DFT results

Within GFN1-xTB (tight binding), luzonite Al0.25Ga0.75As (P-43m) is found to have a bulk modulus of 48 GPa.
Within rev-vdW-DF2, GeBiSbTe4 (R3m) is found to have a volume of 31.9 Å³/atom.
Within DFT-r2SCAN, V3GeN (Cmcm) is found to have a computed band gap of 0.00 eV.
Within DFT-PBE, Fe4B3(001) surface (C2/c) (film thickness 11.2 Å) is found to have a work function of 4.49 eV.
The (10-10) surface of Mg2SnS3 (P-3m1) (6.6 Å film) was studied in optB86b-vdW, where its ionization potential equals 5.89 eV.
B1 AgCl was studied in rSCAN (remark: doubtful: it includes the strain energy of another functional's geometry), where its formation energy equals -0.61 eV/atom. In the lab, it shows a formation enthalpy of -127.07 kJ/mol (298.15 K).
A neutral native arsenic interstitial in ZrCuSiAs (P4/nmm) (32-atom host supercell, chemical potentials taken from the elemental phases) was studied in rev-vdW-DF2 (remark: doubtful: it includes the strain energy of another functional's geometry), where its formation energy equals 4.09 eV.
Within DFT (LDA), Al substituting for Pb in PbNbO3 (Pm-3m) (1 in 8) is found to have a density of states within about 0.4 eV of the Fermi level of 0.354 states/eV per atom.
Within SevenNet-0 (machine-learned potential), the (001) surface of iridarsenite (IrAs2) (P21/c) (5.7 Å film) is found to have a surface energy of 0.83 J/m2.
In substituting for Si (site 1 of 2) in HfZrSi2O8 (I-4) (1 in 4) was studied in RPBE (remark: doubtful), where its net spin moment of the cell equals 0.004 μB and its largest spin moment on one atom equals 0.001 μB.
Within DFT-PBE, PtAs(11-20) surface (P63/mmc) (film thickness 3.9 Å) (remark: doubtful) is found to have a density of states within about 0.4 eV of the Fermi level of 0.363 states/eV per atom.
Na2Mn2AsSb (P4mm) was studied in DFT-PBEsol, where its lattice constant a equals 4.171 Å and its lattice constant c equals 7.249 Å.